First-principles data

Pb2Ti3O8(110) slab (No. 12), t_film = 10.6 Å
functional: DFT (r2SCAN)
electron affinity: 2.95 eV

Cu2HgGeS2Se2(110) slab (No. 42), t_film = 5.6 Å
functional: DFT-LDA
electron affinity: 4.80 eV

ZrSn2Se6 (No. 148), atomically thin sheet, thickness of 3 layers
functional: DFT-LDA
electron affinity: 6.07 eV

ZrSn3S7Se (No. 6), atomically thin sheet, 1 monolayer
functional: r²SCAN+D3(BJ)
electron affinity: 5.79 eV

MgMoO4 (C2/c), sheet, 1 layer
functional: DFT-LDA
electron affinity: 4.83 eV

HgSnS(11-20) slab (No. 156), t_film = 3.9 Å
functional: DFT-LDA
electron affinity: 4.06 eV

KBaSb(11-20) slab (No. 194), t_film = 6.0 Å
functional: hybrid DFT (HSE06)
electron affinity: 2.14 eV

InSbO3(11-20) slab (No. 160), t_film = 11.9 Å
functional: HSE12s
remark: doubtful: the cells may differ in a second way, such as a distortion that only some of them made, so their differences needn't come from the stated change
electron affinity: 3.48 eV